Simulation summary

crystal & symmetry & system & theory & remark & result \\
\hline
Sr3SiN3 & R-3 & - & r2SCAN & doubtful: the gap is so narrow that the bands may be inverted & directionally averaged hole effective mass (harmonic mean) 0.579 m₀ \\
VRh$_3$ & Pm$\bar{3}$m & substitutional Cu on the vanadium site, 1 in every 8 substituted & r2SCAN+SOC & - & substitution energy 1.76 eV \\
cubic inverse perovskite Ca$_3$GeO & - & - & AM05 & - & calculated energy gap between occupied and unoccupied states 0.000 eV \\
ScZnIn & P6$_3$mc & neutral Zn self-interstitial, vs. pure elements, 36 atoms/cell & vdW-DF2 & doubtful: it includes the strain energy of another functional's geometry & formation enthalpy 1.79 eV \\
Co3Sn7 & Im-3m & - & MS0 & - & density of electronic states g(E) within roughly 0.4 eV on either side of the Fermi level 0.425 states/eV per atom \\
Nb$_5$Se$_4$ & I4/m & substitutional W on the Nb site (12-fold site), 1 in every 15 substituted & r2SCAN & - & substitution energy 1.30 eV \\
Ba$_7$Bi$_3$O$_2$ & I4/mmm & - & BEEF-vdW & - & density of electronic states g(E) within roughly 0.4 eV on either side of the Fermi level 0.481 states/eV per atom \\
wurtzite BP & P63mc & Co substituting for B, 1 in 24 & r2SCAN & - & substitution energy 2.71 eV \\
Ca$_2$Au$_2$PSb & P3m1 & (11$\bar{2}$0) facet, 4.4 Å thick film & r2SCAN & doubtful: it includes the strain energy of another functional's geometry & γ$_{surf}$ 0.73 J/m2 \\
MnFeB3 & Cmcm & - & HSE06 & doubtful: it includes the strain energy of another functional's geometry & formation energy per atom -0.07 eV/atom \\
PdNi$_4$In & F$\bar{4}$3m & - & SCAN & - & density of electronic states g(E) within roughly 0.4 eV on either side of the Fermi level 1.065 states/eV per atom \\
Zr$_2$TiN & P6$_3$/mmc & (11$\bar{2}$0) facet, 7.9 Å thick film & PBEsol & - & density of electronic states g(E) within roughly 0.2 eV on either side of the Fermi level 1.059 states/eV per atom \\